Calculated properties

We ran r2SCAN+rVV10 on Na4RhH5 (I4/m) and found that its ρ is 2.77 g/cm3, its E_coh is 2.43 eV/atom and its density of states at the Fermi level is 0.166 per eV per atom.

We ran r2SCAN meta-GGA on BaMg2Au4 (I4/mmm) and found that its V/N is 21.6 Å³ per atom.

When the CsRuIr2As3 (010) surface (C2/m) is calculated with BEEF-vdW, on RPBE's structures (remark: relaxed again to a volume 8% larger than its try's), the adsorption energy ΔE_ads of CO calculated with the BEEF-vdW functional is -0.27 eV.

When Bi2O3 (bismuth(III) oxide) (Ia-3) is calculated with r2SCAN meta-GGA, the theoretical minimum direct energy gap is 2.10 eV. When Bi2O3 (β, tetragonal, P-421c) is measured, the band gap is 2.58 eV.